First-principles data

With r²SCAN, we obtain for HfNb2Se6 (P-31m) (remark: doubtful: it includes the strain energy of another functional's geometry) a formation energy per atom of -1.10 eV/atom.